Simulation summary

Within r²SCAN+rVV10, the (001) surface plane of Mg2HgZnSe4 (space group I-42m) is found to have a surface energy of 0.67 J/m2. Within r²SCAN+rVV10, Bi4SbS7 (space group Cm) is found to have a magnetic moment of 0.00 μB/atom. Cu2ZnSiS4 (space group Pmn21) was studied in r²SCAN+rVV10, with faces that a learned potential relaxed and DFT didn't, where its formation energy of a 5 nm particle, from slabs that a learned potential relaxed and DFT didn't equals -0.596 eV per atom. Mg4VO5 (space group C2/m) was studied in r²SCAN+U+rVV10, where its calculated band gap equals 2.66 eV. Within an optimally tuned hybrid (PBE-based, with a spin-orbit correction), potassium calcium bromide (KCaBr3) (space group Pnma) is found to have a calculated excess of the least direct gap over the band gap, by the optimally tuned hybrid of 0.00 eV. Within r²SCAN+rVV10, La3TlO (space group Pm-3m) is found to have a volume of 25.9 Å³/atom. Within r²SCAN+rVV10, Ba2GeSb4S10 (space group P42/mbc) is found to have a binding energy of the lowest exciton with the ions' screening of 0.0225 eV, a radius of the lowest exciton with the ions' screening of 16.7 Å, a share by which the ions weaken the binding of the lowest exciton, be it direct or indirect of 72 % and a phonon energy under which nine tenths of the ions' screening lies of 48 meV. Within r²SCAN+rVV10, a neutral S monovacancy (V_S) in Sr2Bi2S5 (space group Pnma) (sulfur-rich environment) is found to have a formation energy of 2.10 eV. The (10-10) surface plane of Hf2AlC MAX phase was studied in DFT (r2SCAN), where its surface energy equals 1.98 J/m2. Within DFT (r2SCAN), the (100) surface plane of tetragonal spinel lithium zinc niobate (space group P4322) is found to have an ionization potential of 6.33 eV. Sm2Ir2Cd (space group Immm) was studied in DFT (r2SCAN), where its bulk modulus equals 110 GPa. Within DFT (r2SCAN), the (010) surface plane of β-mercury peroxide is found to have a surface energy of 0.20 J/m2. Within DFT (r2SCAN), the (010) surface plane of Ti6Mn5Al (space group Immm) is found to have a surface energy of 1.72 J/m2. tetragonal zircon bismuth vanadate (space group I41/amd) was studied in G0W0 with spin-orbit coupling, where its calculated band gap equals 3.95 eV. Within hybrid DFT (HSE06), Y15Ag16SbSe32 (space group P1) is found to have a volume of 25.1 Å³/atom. CaSc2S4 (space group Pnma) was studied in r²SCAN, averaged at 300 K, over all directions, where its mean hole mass equals 0.80 mₑ. Within r²SCAN+rVV10, hafnium trisulfide (HfS3) (space group P21/m) is found to have a calculated band gap of 1.42 eV. As measured, it has an optical gap of 1.95 eV (ZrSe3 type, diffuse reflectance spectroscopy). The (111) surface of ZrPt (space group Cmcm) was studied in DFT (r2SCAN), where its surface energy equals 1.63 J/m2. Within DFT (r2SCAN), the (041) surface plane of Sm3Rh2Ge3 (space group Cmcm) is found to have a surface energy of 1.10 J/m2. Within DFT (r2SCAN), the (100) surface plane of TiNiSi-type NbOsSi is found to have a surface energy of 2.59 J/m2. Rb3SnBr6 (space group R-3) was studied in DFT (r2SCAN), where its volume equals 41.4 Å³/atom. Within r²SCAN+rVV10, VO(PO4) (space group P4/n) is found to have a density of 3.51 g/cm³, an energy above competing phases of -80 meV/atom and a cohesive energy of 5.72 eV/atom. Within r²SCAN+rVV10, Sc2BC2 (space group I4/mmm) is found to have a bulk modulus of 150 GPa. Y4CuTe3 (space group Cmcm) was studied in DFT (r2SCAN), where its volume equals 27.5 Å³/atom.